First-principles data

reaction 15 Ni2Si(s) + Ni(Me-amd)2(g) → Ni31Si12(s) + Si3N4(s) + 7/2 C(s) + 9/2 CH4(g), Me-amd: N,N'-dimethylacetamidinate / rev-vdW-DF2 (remark: this method missed its lab check, putting depositions too far uphill) / electronic reaction energy -8.43 eV / reaction free energy with each gas at 1 bar (200 °C) -10.27 eV / reaction free energy with each gas at 1 bar (300 °C) -10.58 eV / reaction free energy with each gas at 1 bar (400 °C) -10.87 eV
gas-phase reaction WCl5 + Si(OCH3)(OSiH3)3 → W(CH3O)Cl4 + SiCl(OSiH3)3, second reactant: a molecular model of a methoxy group; surface modeled: silica / ωB97M-V//ωB97X-D3(BJ) (remark: not checked against measurements; strong spin-orbit coupling is left out) / reaction enthalpy at 298 K -29.9 kJ/mol / Gibbs energy of reaction at 100 °C and 1 bar -36.9 kJ/mol / Gibbs energy of reaction at 200 °C and 1 bar -38.8 kJ/mol / Gibbs energy of reaction at 300 °C and 1 bar -40.7 kJ/mol / Gibbs energy of reaction at 400 °C and 1 bar -42.7 kJ/mol
SiGe (F-43m) at a substitutional P doping level of 2.2×10²⁰ cm⁻³ (Si-site dopant fraction x = 0.926%), long-range-ordered alloy, regularly spaced neutral dopants, constrained to the pristine r2SCAN cell / r2SCAN (remark: the same calculation in HSE06 missed its lab check) / change from spin-orbit coupling in the optical effective mass (undoped host with as many electrons in rigid bands) -1 %
C in Fd-3m, N on C's site, charge -1, atom: N with 3 C at 1.44 Å, part of the defect / HSE06 ΔSCF on r²SCAN geometries (remark: such values missed their lab check) / core-level N 1s binding-energy shift (relative to N on C's site at charge +1) -5.26 eV
bare tungsten(110), reaction [C5H14NSi]* + AlEt3 → Et* + [C5H14NSi]AlEt2* (AlEt3 = triethylaluminium) at a full inhibitor layer of (dimethylamino)trimethylsilane (bound by SiMe3(NMe2) → SiC5H14N* + ½ H2; 2.0 per nm²), A = 1.48 nm² per cell / r²SCAN+rVV10 / reacting Al-N distance at the transition state 2.01 Å / reacting Al-C distance at the transition state 2.48 Å / reacting C-W distance at the transition state 3.28 Å
sinoite (Si₂N₂O), Cu atom occupying a Si lattice site (Cu_Si), charge -1, spin 1, about C1 symmetry, nucleus: Si with 1 O at 1.64 Å and 3 N at 1.69 to 1.74 Å, 3.08 Å from the atom with the most spin / HSE06 / net spin on the atom (in its Voronoi cell) 0.010 electrons / net s spin on the atom (in its PAW sphere) 0.001 electrons / net p spin on the atom (in its PAW sphere) 0.002 electrons / net d spin on the atom (in its PAW sphere) 0.004 electrons
the gas-phase reaction Si(OMe)3(dmp) → Si(OMe)3 + dmp, dmp: 3-dimethylaminopropyl / a collision-limit estimate on ωB97M(2)//PBE0-D3(BJ) (remark: not checked against measurements) / log10 of an upper bound on the high-pressure rate constant in s⁻¹ (200 °C) -22.7 / log10 of an upper bound on the high-pressure rate constant in s⁻¹ (300 °C) -15.0 / log10 of an upper bound on the high-pressure rate constant in s⁻¹ (400 °C) -9.6
F interstitial at the coincidence-site-lattice interface between NiAl(110) and Si-terminated 3C-SiC(111), most energetically favourable site, 1 impurity atom per 1.16 nm², cell matching 10:14, misorientation 10.9°, strain on SiC 1.4%/-0.6% / r2SCAN (remark: an idealized interface, with no sites tried inside the SiC) / shortest F-Si distance from the solute 1.69 Å / shortest F-Al distance from the solute 1.74 Å / Bader charge of the F solute -1.00 e / Voronoi volume of the F solute 11.9 Å³
amorphous form of InGaZnO₄, O atom (bonded to 1 In, 2 Ga and 1 Zn at 1.89 to 2.18 Å), defect-free, melt-quenched sample 6 / LAK on r²SCAN geometries (remark: such values missed their lab check; a learned potential made the glass) / quadrupole coupling C_Q of ¹⁷O 2.08 MHz
the reaction Ir(CH2CHCH2)* + O* → Ir(CH2CHCH)* + OH* on Ir(111) / harmonic transition-state theory on rev-vdW-DF2 (remark: this method missed its lab check on barriers) / log10 of the forward rate constant in s⁻¹ (200 °C, per site at unit coverages) -1.1 / log10 of the forward rate constant in s⁻¹ (300 °C, per site at unit coverages) 1.2 / log10 of the forward rate constant in s⁻¹ (400 °C, per site at unit coverages) 2.8 / log10 of the backward rate constant in s⁻¹ (300 °C, per site at unit coverages) 6.4
an O vacancy near the interface of Al2O3 on Al0.25Ga0.75N(0001), 0.8 Å into the amorphous Al2O3 from interface 1, the Ga face, (0001), of Al0.25Ga0.75N against Al2O3, at a site bonded to 2 Al + 1 Ga / HISS (remark: one site in one model; a nearby site is lower; a lower state of another sort isn't counted; a lower structure may be missing; the same calculation in HSE06 missed its lab check) / transition level above valence band of Al0.25Ga0.75N (+2/0) 2.88 eV
ZrO₂ in the tetragonal P42/nmc structure with Sc replacing 6.25% of the cations, charge-balanced by vacancies on 1.56% of the O sites, in-plane cell vectors of the polar phase's (111) plane scaled by 0% biaxial strain, own orientation of lowest energy, one special quasi-random Zr₃₀Sc₂O₆₃ cell / r2SCAN (remark: not checked against measurements) / shortest edge of the pseudocubic cell 5.092 Å / middle edge of the pseudocubic cell 5.096 Å / longest edge of the pseudocubic cell 5.209 Å
gaseous TiCl4(SMe2), name: tetrachloro(dimethyl sulfide)titanium / ωB97M-V//ωB97X-D3(BJ) / S 3p share of the orbital emptied by vertical ionization 65 % / Cl 3p share of the orbital emptied by vertical ionization 22 % / H 1s share of the orbital emptied by vertical ionization 8 % / root-mean-square radius of the orbital emptied by vertical ionization 2.1 Å
free pair of neutral vanadium and mercury atoms, lowest-lying state found, measured from the free-atom dissociation limit / scalar-relativistic PBE0 (remark: not checked against measurements) / interaction energy (0.7 Å apart) 747.4 eV / interaction energy (0.8 Å apart) 439.2 eV / interaction energy (0.9 Å apart) 269.3 eV / interaction energy (1 Å apart) 170.6 eV / interaction energy (1.1 Å apart) 110.7 eV / interaction energy (1.2 Å apart) 73.33 eV
α-quartz SiO2 in P3221, B on Si's site next to N on O's site, charge -1, spin 1/2, about C1 symmetry, nucleus: Si with 4 O at 1.58 to 1.63 Å, 3.71 Å from the atom with the most spin / DD-PBE0 on HSE06 geometries (remark: the isotropic part lacks core polarization) / isotropic ²⁹Si hyperfine coupling a -2.31 MHz / axial ²⁹Si hyperfine coupling b (A∥ = a + 2b) -0.49 MHz
surface reaction HCOOH(ads) + Br(ads) → HCOO(ads) + HBr(ads) on Mo(110) / r²SCAN+rVV10//rev-vdW-DF2 (remark: the same calculation in rev-vdW-DF2 missed its lab check) / activation barrier from the separately adsorbed reactants 1.56 eV